{"compound": "tetragonal SrLa2AlC", "space_group": "P4/mmm", "method": "DFT-PBEsol", "ρ × λ parallel to the c axis [10⁻¹⁶ Ω m²]": 17.54}